Calculated properties

| Compound | Space group | Case | Method | Remark | Result |
|---|---|---|---|---|---|
| Ge(100)-(2×1), with one Cl on each dimer atom | - | recoil ejection of GeCl from the surface, kick 50° from the outward normal at a random open azimuth to the group GeCl as a whole, which has 3 Ge-Ge bonds to the surface and whose Ge lies 2.03 Å below the highest atom, 1.28 nm² cell at 0 K, one trajectory after a recoil of 10.4 eV | r²SCAN molecular dynamics | - | E_kin,⊥(GeCl) at t = 148.96 fs 2.52 eV; E_kin,⊥(GeCl) at t = 174.03 fs 1.95 eV; E_kin,⊥(GeCl) at t = 203.47 fs 1.27 eV; E_kin,⊥(GeCl) at t = 243.37 fs 0.75 eV; E_kin,⊥(GeCl) at t = 288.73 fs 0.62 eV |
| gaseous CrO2H2 | - | name: dihydridodioxochromium | binary-encounter-Bethe (BEB) theory on G0W0 levels//ωB97X-D3(BJ) | not checked against measurements | total electron-impact ionization cross section at 200 eV 6.22 Å²; total electron-impact ionization cross section at 500 eV 3.97 Å²; total electron-impact ionization cross section at 1000 eV 2.50 Å² |
| PbZrO3 | Pbam | point defect Co_Zr, under the most favourable growth conditions for the dopant, Δμ_Co = -1.77 eV and Δμ_Zr = -9.04 eV relative to the elemental phases | r²SCAN with HSE06 band edges | not checked against measurements | charge-state -1 formation energy (E_F at the VB maximum) 2.64 eV; charge-state -2 formation energy (E_F at the VB maximum) 4.26 eV; charge-state -3 formation energy (E_F at the VB maximum) 7.81 eV; charge-state -4 formation energy (E_F at the VB maximum) 11.38 eV; charge-state -5 formation energy (E_F at the VB maximum) 14.90 eV; E_form (E_F at midgap) 0.40 eV |
| monoclinic HfO2 | - | F_O–Lu_Hf complex, charge -1, spin 1/2, on the O site with 3 Hf at a mean 2.08 Å, about C1 symmetry, nucleus: Hf with 7 O at 2.05 to 2.24 Å, 3.38 Å from the atom with the most spin | HSE06 | hardly checked against measurements for such a metal; the orbital term is left out, and may be large; the isotropic part lacks core polarization | hafnium-177 hyperfine interaction tensor eigenvalue closest to zero 17.1 MHz; ¹⁷⁷Hf principal hyperfine coupling constant (middle by magnitude) 19.9 MHz; largest-magnitude principal value of the ¹⁷⁷Hf hyperfine tensor 20.1 MHz |
| a-In–Ga–Zn–O with cation ratio In:Ga:Zn = 1:4:1 | - | O atom (bonded to 2 In and 2 Ga; to 1 In and 2 Ga without the defect; 2.80 Å from the defect) at an O vacancy holding one H (charge +1; as H on metal; the missing O was bonded to 1 In and 2 Ga; nearest metals Ga at 2.1 Å, In at 2.5 Å, Ga at 2.6 Å, Ga at 3.2 Å and Ga at 3.4 Å) | r2SCAN | such values missed their lab check; a learned potential made the glass | ¹⁷O quadrupole coupling constant (C_Q) 2.25 MHz; EFG asymmetry parameter η 0.57 |
| HfO2 on Si(001) | - | Hf atom (bonded to 6 O at 1.98 to 2.21 Å; 2.1 Å from the defect's centre; 6.8 Å into the amorphous HfO2 from the interface) at an O vacancy (charge +2; 6.6 Å into the amorphous HfO2 from the interface) in a stack | r²SCAN ΔSCF on HSE06 geometries | atoms' shifts narrowly missed their lab check; one small model of the interface; a final state kept from drawing electrons into an empty level; the frozen core made Hf's shifts 21% too large in test molecules | ΔE_B(Hf 4f) relative to the same atom in the defect-free system 0.67 eV |
| a-In–Ga–Zn–O with cation ratio In:Ga:Zn = 3:2:1 | - | O atom (bonded to 3 In; 3.19 Å from the defect) at an O vacancy holding one H (charge -1; as H on metal; the missing O was bonded to 1 In, 1 Ga and 2 Zn; nearest metals Ga at 1.8 Å, Zn at 2.1 Å, In at 2.4 Å, Zn at 2.7 Å and Ga at 3.2 Å) | HSE06 on r²SCAN geometries | such values missed their lab check; a learned potential made the glass; it may ionize in a larger cell; metals trap two of the electrons, and in HSE06 such forms are almost never as stable as charge +1 | ¹⁷O quadrupole coupling constant (C_Q) 5.63 MHz |
| bare (10-10) face of GaN | - | surface Ga atom (bonded to 3 N, and to N of the adsorbate; level with the adsorbate-free surface's top heavy atom) beside intact adsorbed SiMe3(NMe2), coverage = 1.01/nm2 | r²SCAN ΔSCF on r²SCAN+rVV10 geometries | its lab check passed, but had no case like this; its calibration, in a metal, may not carry over; at best metastable, as a reacted form is lower | BE(Ga 2p3/2) relative to E_vac of the surface prior to adsorption (single-line experimental calibration) 1121.83 eV |
| cubic GaP | - | Cd_Ga–Zn_Ga complex, charge -1, spin 1/2, about Cs symmetry, nucleus: P with 2 Ga at 2.31 Å, 1 Zn at 2.36 Å and 1 Cd at 2.55 Å, with the most spin | DD-PBE0 on HSE06 geometries | - | net unpaired spin inside the atomic Voronoi polyhedron 0.261 electrons |
| gas-phase dissociative ionization e⁻ + ScPhCl2 → ScCl2⁺ + Ph + 2 e⁻ | - | - | B2GP-PLYP-D3(BJ)//ωB97X-D3(BJ) | not checked against measurements | E_th (thermochemical, 0 K) 10.71 eV |
| In0.5Ga0.5As(110) + 8.2 Cl/nm² (adsorbed on the bare surface) | - | removal of one surface atom as AsCl3(g), 1.46 nm^2 surface supercell | r²SCAN+rVV10 | not checked against measurements; a rebuilt layer, which a real surface needn't reach; an upper bound; the alloy is an ordered stand-in | E_rem, lowest value among the sites found, any ligands sourced from the surface 3.31 eV |
| Ge dangling bond (backed by three O) with added OH near the interface of GeO2 on Ge(001) | - | at a depth of 3.6 Å in amorphous GeO2 from interface 2 | r2SCAN | one site in one model; a nearby site is lower; a lower state of another sort isn't counted; the site was built around H, so may be tight; a lower structure may be missing; not checked against measurements | passivation energy relative to molecular O2 and H2, E_F at Ge mid-gap, negative when exothermic -3.88 eV; energy of the passivation reaction consuming H2O and liberating 1/2 H2, for a Fermi level in the middle of the Ge gap (negative values exothermic) -1.39 eV |
| α-cristobalite SiO2(101) with 4.9 single silanols per nm² | - | band of the O-H stretch of weakly hydrogen-bonded OH bonded to Hf and Si (one mode per cell) at the reacting site after the step O-HfCl3* + MeOH → O-HfCl2(OMe)* + HCl (earlier: HfCl4 binds at O-H and loses Cl as HCl), 1.6 nm² cell | rev-vdW-DF2 | such values missed their lab check in r2SCAN+rVV10; the product may have lower forms | ω_harm 3507 1/cm |
| the reaction NiCl2* → NiCl* + Cl* on Al/Ni-terminated NiAl(110) precovered with 5.3 C2H5 per nm² | - | 0.94 nm² cell | RPBE//rev-vdW-DF2 | the layer has a lower arrangement that the search missed; the saddle has no imaginary mode on a rigid slab; counts from the reactant's rearranged layer; the top may be too high, as its layer is in a higher form than the reactant's | E_TS − E(gas-phase reactant) -0.33 eV; coverage-induced shift of the transition-state energy from its clean-surface value, both relative to the gas phase 1.30 eV |
| antipolar Pbca phase of HfO2 with Be substituted on 3.12% of the cation sites and 1.56% of the O sites vacant for charge compensation | - | in-plane lattice fixed to the polar phase's (111) plane at +2% biaxial strain, most stable orientation of this phase, one Hf31BeO63 special quasirandom structure | r²SCAN+rVV10 | - | cell volume per cation 33.75 Å^3; average in-plane normal stress, (σ_1 + σ_2)/2, tension positive 8.2 GPa |
| adsorbate-free Rh(111) | - | C atom (in C8H13Pt; bonded to H, 2 C and Pt; one of 4 alike) of the adsorbed product of the step Pt(MeCp)Me3 → Pt(MeCp)Me2* + Me*, coverage = 1.01/nm2 | r²SCAN ΔSCF on r²SCAN+rVV10 geometries | not checked against measurements; the product may have lower forms; a charge-transfer final state, so the main line may lie higher | core-level C 1s binding-energy shift (relative to C bonded to H, 2 C and Pt in gaseous Pt(MeCp)Me3, C-C 1.43 Å, C-Pt 2.33 Å, after adding the adsorbate-free surface's work function) -0.63 eV; final-state (screening) part of the C 1s shift (relative to C bonded to H, 2 C and Pt in gaseous Pt(MeCp)Me3, C-C 1.43 Å, C-Pt 2.33 Å, after adding the adsorbate-free surface's work function) -2.06 eV |
| amorphous In-Ga-Zn oxide (In:Ga:Zn = 3:1:1) | - | O atom (bonded to 3 In and 1 Zn; 3.58 Å from the defect) at an O vacancy (charge 0; the missing O was bonded to 2 In and 2 Zn; nearest metals Zn at 1.6 Å, Zn at 1.8 Å, In at 1.8 Å, In at 2.5 Å and Zn at 3.7 Å) | HSE06 on r²SCAN geometries | such values missed their lab check; a learned potential made the glass | ¹⁷O quadrupole coupling constant (C_Q) -1.93 MHz |
| substitution of C3H4N2 for H2O in aqueous [Fe(C3H4N2)(H2O)5]²⁺ to form [Fe(C3H4N2)2(H2O)4]²⁺ | - | ligand, in any protonation state: imidazole | PBE0-D3(BJ)/SMD//B3LYP-D4 with 12 explicit outer waters | the same calculation in ωB97M-V/SMD missed its lab check; the method's mean absolute error on like measurements is 3.3 log units | decadic logarithm of the complexation constant at 25 °C 2.2 |
| adsorbate-free Ru(0001) | - | band of the C-C stretch of CH bonded to two C and Co (the lower in wavenumber of 2 such; one mode per cell) at the reacting site after the step CoCp(CO)2 → Co(C5H5)(CO)* + CO*, supercell cross-section 1.0 nm² | PBEsol | not checked against measurements; the product may have lower forms | I_IR per cell (E ⊥ surface) 0.5 km/mol |
| Ba-doped rock-salt CaO (8 Ba replacing Ca in 16 formula units) | - | single-domain crystal at 0 K modeled by one zero-stress SQS, strain held fixed, space group P1, pseudocubic lattice constants a ≤ b ≤ c | r²SCAN+rVV10 with PBEsol's Born charges and ε∞ | this method missed its lab check | mean static relative permittivity 26.1; static k-value in the a direction 25.7; static dielectric constant along b 32.3; total (ionic + electronic) dielectric constant in the c direction 20.2 |
| layered hexagonal ZnO alloyed with Mn (8.33% of the cation sublattice), flat layers imposed | - | no applied stress, one SQS realization with cell contents Zn44Mn4O48 | HSE06 on r²SCAN+rVV10 geometries | this method missed its lab check; a structure has almost no gap, so the k-mesh may be too coarse | computed band gap (counting any defect levels) 1.4 eV |
| interstitial Ge in organosilicate glass (SiCOH), CH3/Si = 1/3 | - | +1 charge state, Fermi level at the middle of the gap, averaged over supercells using the most stable site in each | r2SCAN | not checked against measurements; the glass is a bond-switching model | solution energy relative to bulk Ge 3.25 eV; solution energy relative to a free germanium atom -0.63 eV |
| a free-standing (101) film of 6 cation layers cut from tetragonal (P42/nmc) HfO2 | - | indexed on a 3.6 × 3.6 × 5.2 Å cell, with 2 H2O taken up on each face, doped with 2 La for Hf and 1 O vacancy per 45 Å² cell, dopants in the outermost cation layer at the face with the lower vacuum level before doping | PBEsol on r²SCAN+rVV10 geometries | the same calculation in r2SCAN+rVV10 missed its lab check; includes the doped film's leaving its phase; includes a lasting rearrangement of the host; the doped film is only metastable with the dopants in the middle | energy of segregation from the slab's innermost layers (negative when energetically favourable) -0.464 eV per La |
| interstitial N in the subsurface of ferromagnetic Co(0001) | - | weakest-bound N at 4.2 atoms/nm² (2/cell), most stable subsurface site at depth ≤ 2.15 Å, others still adsorbed | RPBE on rescaled rev-vdW-DF2 geometries | the same calculation in rev-vdW-DF2 missed its lab check on pure metals | energy difference ΔE with respect to N at the surface adsorption site 0.96 eV |